{"compound": "V-Pd-Au compound VPd2Au", "space_group": "P4/mmm", "system": "+1.5% [100] uniaxial strain", "method": "TM", "volume [Å³/atom]": 14.9}
{"compound": "Sc-Pd-Al compound Sc2PdAl6", "space_group": "P-3m1", "method": "OFR2", "volume [Å³/atom]": 17.4}